Simulation summary

According to GGA-PBE, In4NP2As (R3m) has an elastic stiffness constant C44 of 24.93 GPa. When SrHfO3 (cubic perovskite, Pm-3m) is measured, the band gap is 6.1 eV. According to WC, strontium hafnium oxide (No. 74) has a calculated band gap of 3.93 eV. At the GGA-PBEsol level, barium iron tantalate (No. 225) shows a ΔH_f of -2.68 eV per atom. According to r²SCAN, CoHfSi (No. 216) has a magnetic moment of 0.32 Bohr magnetons per atom. According to rev-vdW-DF2, ordered WS0.5Se1.5 (No. 164) (P-3m1 order with 5% unlike pairs) has a crystal density of 8.842 g/cm3, an avg. NN distance r_NN of 2.504 Å, a unit-cell edge length a of 3.268 Å and a unit-cell parameter c of 25.86 Å. According to GGA-PBE, HfSiC2 (No. 156) has a calculated band gap of 1.10 eV. According to GGA-PBE, orthorhombic calcium dibromide (-0.5% uniaxial strain along [010]) has a strain energy of 0.038 meV/atom and a longitudinal stress in uniaxial tension (+) or compression (−) of -0.072 GPa. According to r²SCAN, GaBPAs (P3m1) (remark: doubtful: the gap is so narrow that the bands may be crossed or inverted) has a calculated E_g (direct) of 0.436 eV. Measurements on GaInO3 (β-Ga2O3 type, C2/m) find a band gap of 3.3 eV (approximate). According to LDA (VWN), GaInO3 (No. 161) has a calculated band gap of 1.69 eV. At the Stillinger-Weber (force field) level, ordered HgSe0.5S0.5 (No. 115) (-3.6% biaxial strain in the (100) plane, other dimensions held) (remark: without LO-TO splitting) shows a highest optical phonon frequency at Γ of 361 cm⁻¹. According to LDA, RuCoCuAl (F-43m) has an electronic density of states near the Fermi level (within about 0.2 eV) of 1.229 states/eV per atom, an average Fermi velocity of 2.679 10⁵ m/s, an electron spin polarization in an energy window around E_F of -36.15 % and a largest local magnetic moment (spin contribution) of 0.878 μB. At the LDA level, ordered Ge0.25Si0.75 (No. 10) shows a ΔH_f of 0.01 eV per atom.